formula & space group & system & functional & remark & result \\
\hline
Si$_{3}$C & P-4m2 & under biaxial strain of +3.6% in the (001) plane & SevenNet-0 (machine-learned potential) & doubtful: it relaxed to a cell whose proportions differ from the given one's by over 8% & E$_{strained}$ − E$_{unstrained}$ 15.17 meV/atom; direction-averaged in-plane stress σ$_{ip}$ (positive for tension) 4.768 GPa \\
cubic perovskite SrNbO$_{3}$ & Pm-3m & under biaxial strain of +1.2% in the (001) plane & SCAN & doubtful: it includes the strain energy of another functional's geometry & E$_{strained}$ − E$_{unstrained}$ 9.413 meV/atom \\